DFT results

| Formula | Symmetry | Method | Result |
|---|---|---|---|
| VIn2Br5 | Fmm2 | r²SCAN+U+rVV10 | electron mass (along a) 21 m_e; electron mass (along c) 49 m_e |
| YIrZn | Pnma | r2SCAN | interband ε2 (3 eV) 18; interband ε2 (5 eV) 5.6 |
| Ga3InAu2Ca2 | Cm | r2SCAN | shear modulus 41.3 GPa; Young's modulus 104 GPa; Poisson ratio 0.26; density 8.05 g/cm³; hydrostatic bulk modulus 70.6 GPa; universal anisotropy index 0.33 |
| IrLa3Ca | C2 | r2SCAN | mean Bader basin volume (Ca) 19.3 Å³; mean Bader basin volume (La) 38.9 Å³; mean Bader basin volume (Ir) 38.8 Å³ |
| Mn2Ba3O8 | R-3m | HSE06 | calculated least direct gap 3.54 eV |
| K3UI2Br6 | C2/m | r²SCAN+U | electron density of states mass 7.8 m_e; effective density of conduction states at 300 K 5.4e+20 per cm³; distance to the next conduction band of its spin 0.04 eV; distance to the conduction bottom of the other spin 0.74 eV; hole mass 11 m_e; hole density of states mass 9.1 m_e |
| La2C | Cmce | r²SCAN+rVV10 | interband ε2 (0.5 eV) 46; interband ε2 (0.75 eV) 30; interband ε2 (1 eV) 14; interband ε2 (1.25 eV) 8.8; interband ε2 (1.5 eV) 8.4; interband ε2 (2 eV) 16 |
| RbPbMnCl5 | C2/c | r²SCAN+U+rVV10 | electrons per atom (filled shells, Rb 4p) 6.0; band centre from the valence band top (filled shells, Rb 4p) -9.24 eV; electrons per atom (filled shells, Pb 6s) 2.0; band centre from the valence band top (filled shells, Pb 6s) -5.95 eV; electrons per atom (filled shells, Pb 6p) 1.2; electrons per atom (filled shells, Mn 3d) 5.2 |
| ThBaTl2S4 | P2/m | r²SCAN+rVV10 | nearest neighbours (Th–S) 2.75 Å; nearest neighbours (Ba–S) 3.08 Å; nearest neighbours (Tl–S) 3.17 Å |
| CuYbSi | P63/mmc | r2SCAN | shear modulus 47.4 GPa; Young's modulus 119 GPa; Poisson ratio 0.25; density 7.88 g/cm³; hydrostatic bulk modulus 73.2 GPa; universal anisotropy index 0.97 |
| Ho2Au | Pnma | r2SCAN | permittivity at 633 nm (ε1) -0.80; permittivity at 633 nm (ε2) 19 |
| Ag2SrBaSb2 | P-3m1 | r²SCAN+rVV10 | electron density of states mass 1.1 m_e; effective density of conduction states at 300 K 3.1e+19 per cm³; distance to the next conduction band 0.33 eV; hole mass 0.15 m_e; hole density of states mass 0.29 m_e; effective density of valence states at 300 K 4e+18 per cm³ |
| InFe2MnC | C2/m | r2SCAN | states at the Fermi level per eV per atom of its element (Mn 3d) 0.49; states at the Fermi level per eV per atom of its element (Fe 3d) 0.51; states at the Fermi level per eV per atom of its element (In 5s) 0.017; states at the Fermi level per eV per atom of its element (In 5p) 0.18; states at the Fermi level per eV per atom of its element (C 2p) 0.074 |
| Pt4HfSc3 | Pmmm | r2SCAN | plasma frequency 5.72 eV; rms Fermi velocity 6.00 ×10⁵ m/s; resistivity times mean free path 9.65 ×10⁻¹⁶ Ω m²; lowest plasma frequency 4.91 eV; highest plasma frequency 6.67 eV; resistivity times mean free path along best axis 7.57 ×10⁻¹⁶ Ω m² |
| KFr5H6 | C2/m | r²SCAN+rVV10 shifted to the HSE06 gap | refractive index at long wavelengths 1.79; electronic permittivity 3.19; refractive index at 589 nm 1.87; birefringence at long wavelengths 0.001; birefringence at 589 nm 0.002; Abbe number 10 |
| Ru3P2 | P-3m1 | r2SCAN | energy of formation -0.56 eV/atom |
| PdNi4Ca2As3 | P-4m2 | r2SCAN | colour CIELAB (L*) 78; colour CIELAB (a*) 2; colour CIELAB (b*) 5; colour CIELAB (C*) 6 |
| CuNi3Sc2Si4 | P-4m2 | r2SCAN | mean Bader basin volume (Sc) 10.9 Å³; mean Bader basin volume (Ni) 15.1 Å³; mean Bader basin volume (Cu) 13.4 Å³; mean Bader basin volume (Si) 14.4 Å³ |
| IrV2Ti | F-43m | r2SCAN | net spin moment (with spin-orbit coupling) 0.85 μB per formula unit |
| PuIn2Ba3O9 | P-3m1 | r2SCAN | mean electron mass 20.00 m_e |
| Rh2FeHf3 | P4/mmm | r2SCAN | net moment 0.19 μB/atom |
| Np2SrCsO7 | C2/m | r²SCAN+U | field gradient Vzz (Sr) -3.11 ×10²¹ V/m²; field gradient's asymmetry (Sr) 0.02; quadrupole coupling size (Sr) 22.9 MHz; highest NQR line (Sr) 3.82 MHz |
| AuF | P21/m | r²SCAN+rVV10 | states at the Fermi level 0.057 per eV per atom |
| TlPuO6Se | P1 | r2SCAN | net moment 0.11 μB/atom |